First-principles data

compound & space group & theory & incompressibility [GPa] \\
\hline
Hf2PtSe4Te2 & P3m1 & r²SCAN+rVV10 & 35 \\
Au5Os & Cmmm, No. 65 & HSE06 & 174 \\
AuHf4C2S & P-6m2, No. 187 & MACE-MPA-0 (machine-learned potential) & 164 \\
Ba4SSe3 & Cmmm & PET-OMAD-S+D3(BJ) (machine-learned potential) & 44 \\
AgCuLu4La2 & I4mm, No. 107 & PET-OMat-S (machine-learned potential) & 46 \\
VTa2N3 & P-62c, No. 190 & PET-OMat-S (machine-learned potential) & 302 \\
Zn4ScMg & Pmmm, No. 47 & r2SCAN & 75 \\
LaIBr2 & Cmc2_1, No. 36 & SevenNet-l3i5+D3(BJ) (machine-learned potential) & 22 \\
In2Cu2S3Te & C2, No. 5 & PBEsol & 68 \\
Se4I4BrCl3 & P1, No. 1 & rVV10 & 11 \\
Lu2O2Te & P-3m1, No. 164 & PBEsol & 113 \\
Sn2InMgBa & I-4m2, No. 119 & PBEsol & 40 \\